First-principles data

With DFT-r2SCAN, we obtain for anhydrite II (calcium sulphate) a max. phonon frequency of 1241 cm^-1, a maximum ωLO(Γ) of 1241 cm^-1, a phonon band center of 490 cm^-1, a TD derived from the average phonon frequency of 939 K, a widest phononic band gap of 319 cm^-1 and a zero-point energy of 91.1 meV per atom.
Calculations on orthorhombic hafnia in Pbca, no. 61 (calculated at 600 K) with DFT-r2SCAN yield a cubic anharmonic force as a percentage of the harmonic force at classical thermal displacements of 17, a four-phonon share of heat-carrying phonon scattering in per cent of 6 and a coherence contribution to lattice thermal conductivity in percent of 14.
Calculations on hexagonal vanadium monoselenide in P63/mmc, no. 194 (calculated at 300 K) with DFT-r2SCAN yield a cubic anharmonic force as a percentage of the harmonic force at classical thermal displacements of 18, a four-phonon share of heat-carrying phonon scattering in per cent of 10 and a coherence contribution to lattice thermal conductivity in percent of 1.
With r²SCAN with spin–orbit coupling, we obtain for n-type conduction in rhombohedral CaSrTe2 in R-3m, no. 166 a (S²σ/τ)_max at T = 300 K of 10 ×10¹⁰ W/(m K² s), a (S²σ/τ)_max at T = 600 K of 28 ×10¹⁰ W/(m K² s) and a (S²σ/τ)_max at T = 900 K of 51 ×10¹⁰ W/(m K² s).
With DFT-r2SCAN, we obtain for orthorhombic platinum tetrafluoride in Fdd2, no. 43 a stiffness coefficient c11 of 82.3 GPa, a stiffness coefficient c12 of 53.2 GPa, a stiffness coefficient c13 of 25.4 GPa, a stiffness coefficient c22 of 92.6 GPa, a stiffness coefficient c23 of 31.7 GPa and a stiffness coefficient c33 of 37.6 GPa.
With DFT-r2SCAN, we obtain for CsIO3 in R3m a powder SHG coefficient of 5.73 pm/V, a d_max for E(2ω) ∥ E(ω) of 7.75 pm/V and a Miller's delta of 0.545 pm/V.
With DFT-HSE06, we obtain for triclinic C16H12CoN8 in P-1, no. 2 an ε∞ of 3.03, a refractive index of 1.74, an optical birefringence of 0.551, a R (below Eg) of 0.073 and an electronic dipole polarizability of 37.3 Å³ per formula unit.
With DFT-r2SCAN, we obtain for hexagonal Sn3BaO4 in P-62c, no. 190 a n (E ⊥ c) of 2.320 and a refractive index for polarisation parallel to the c-axis of 2.394.